First-principles data

HSE06 predicts that SrCaTiO4 (space group Cmcm) has a calculated minimum direct band gap of 5.57 eV. DD-r2SCANH with spin-orbit coupling gives BaCa2As2 (space group P-3m1) a calculated band gap Eg of 2.43 eV.